Within HSE06, tetragonal tungsten(VI) oxide (WO3) (P-421m) ((100) biaxial strain, ε_∥ = -2.25%, ε_⊥ = 0) is found to have a lowest optical phonon at the zone centre (negative if imaginary) of -286.2 cm⁻¹.
Within GGA-PBEsol, TaCu2Al (P4mm) is found to have a lowest optical phonon at the zone centre (negative if imaginary) of 125.1 cm⁻¹, a resistivity from phonons at 300 K (in the basal plane) of 12.55 μΩ cm, a resistivity from phonons at 300 K (along c) of 15.05 μΩ cm, an electron-phonon coupling constant λ of 0.294 and an electrons' mean free path at 300 K of 9.469 nm.
Within PBEsol+D3(BJ), tetragonal magnesium thioaluminate (MgAl2S4) (P-42m) is found to have a lowest optical phonon at the zone centre (negative if imaginary) of 120.8 cm⁻¹.
rhombohedral Zn5SSe4 (R3m) was studied in HSE06, where its lowest optical phonon at the zone centre (negative if imaginary) equals 39.23 cm⁻¹.
Within r²SCAN+rVV10, Hf6TeSe3 (Amm2) (on the lattice of Ti6TeSe3) is found to have a lowest optical phonon at the zone centre (negative if imaginary) of 81.13 cm⁻¹.
Within MACE-MPA-0 (machine-learned potential), tetragonal YGaAl2 (P4/mmm) is found to have a lowest optical phonon at the zone centre (negative if imaginary) of 93.63 cm⁻¹.
Within GGA-PBEsol, moncheite (platinum ditelluride) (-1.6% (0001) biaxial strain) (remark: doubtful: it relaxed to a cell whose proportions differ from the given one's by over 8%) is found to have a lowest optical phonon at the zone centre (negative if imaginary) of 108.4 cm⁻¹.
zircon-type ZrSiO4 was studied in r²SCAN, where its lowest optical phonon at the zone centre (negative if imaginary) equals 137.9 cm⁻¹, its mean electronic relative permittivity equals 3.877, its long-wavelength refractive index (mean over directions) equals 1.969 and its birefringence (extraordinary less ordinary index) equals 0.052. As measured, ZrSiO4 (I41/amd) has an electronic permittivity of 3.84 (zircon, above 10^12 Hz), a refractive index of 1.92 (zircon, visible light) and a size of the birefringence of 0.059 (zircon, at 589 nm).
cubic MoNiAl2 (Fm-3m) (+3% (001) biaxial strain) was studied in EAM (force field), where its lowest optical phonon at the zone centre (negative if imaginary) equals 163.8 cm⁻¹.
Within r²SCAN, hexagonal Mg2V3O8 (P63mc) (remark: doubtful: the cells may differ in a second way, such as a distortion that only some of them made, so their differences needn't come from the stated change) is found to have a lowest optical phonon at the zone centre (negative if imaginary) of -182.3 cm⁻¹.
rhombohedral B2AsSb (R3m) (using the B2PSb cell parameters) was studied in PET-OMAD-S (machine-learned potential), where its lowest optical phonon at the zone centre (negative if imaginary) equals 71.05 cm⁻¹.
gray antimony (Sb) (under +1.12% shear between [1-100] and [0001]) was studied in GGA-PBEsol, where its lowest optical phonon at the zone centre (negative if imaginary) equals 92.06 cm⁻¹.
rhombohedral MgCd2Zn2O5 (R3m) (-1% (10-10) biaxial strain) was studied in r²SCAN, where its lowest optical phonon at the zone centre (negative if imaginary) equals 28.95 cm⁻¹.
orthorhombic V5Ni (Cmmm) (using the V5Pt cell parameters) was studied in GGA-PBEsol, where its lowest optical phonon at the zone centre (negative if imaginary) equals 132.7 cm⁻¹.
orthorhombic Ba6NaCd2In3 (Immm) ((010) biaxial strain, ε_∥ = +2%, ε_⊥ = 0) was studied in GGA-PBEsol, where its lowest optical phonon at the zone centre (negative if imaginary) equals 23.58 cm⁻¹.
AlSn3Cu2 (Fmm2) (-3.6% uniaxial strain along [010]) was studied in MACE-MPA-0 (machine-learned potential), where its lowest optical phonon at the zone centre (negative if imaginary) equals 56.53 cm⁻¹.
orthorhombic LuMoN3 (Ama2) was studied in GGA-PBEsol, where its lowest optical phonon at the zone centre (negative if imaginary) equals 72.39 cm⁻¹, its mean electronic relative permittivity equals 9.039 and its long-wavelength refractive index (mean over directions) equals 3.006.
Within GGA-PBEsol, SrCuO2 (Cmcm) (at 2.5 GPa) is found to have a lowest optical phonon at the zone centre (negative if imaginary) of 79.15 cm⁻¹.
Within HSE06, tetragonal TiIrGa5 (P4/mmm) is found to have a lowest optical phonon at the zone centre (negative if imaginary) of 75.52 cm⁻¹.
Within r²SCAN, orthorhombic platinum manganese (MnPt) (Pmma) (remark: not the ground state; doubtful) is found to have a lowest optical phonon at the zone centre (negative if imaginary) of 39.88 cm⁻¹.
Within GGA-PBEsol, CaLa2O4 (Fd-3m) is found to have a lowest optical phonon at the zone centre (negative if imaginary) of 47.90 cm⁻¹, a mean electronic relative permittivity of 3.929, a long-wavelength refractive index (mean over directions) of 1.982 and a birefringence (extraordinary less ordinary index) of 0.000.
orthorhombic La2OTe2 (Ibam) was studied in MACE-MPA-0 (machine-learned potential), where its lowest optical phonon at the zone centre (negative if imaginary) equals 56.54 cm⁻¹.
rhombohedral In4AlAsP4 (R3m) was studied in r²SCAN, where its lowest optical phonon at the zone centre (negative if imaginary) equals 37.71 cm⁻¹, its mean lattice thermal conductivity at 300 K equals 23.04 W/(m K), its lattice thermal conductivity across the c axis at 300 K equals 26.47 W/(m K) and its mean lattice thermal conductivity at 300 K with a single isotope of each element equals 23.10 W/(m K).
Within PET-OMat-S (machine-learned potential), trigonal LiPd2Ni9 (P-3m1) is found to have a lowest optical phonon at the zone centre (negative if imaginary) of 98.91 cm⁻¹.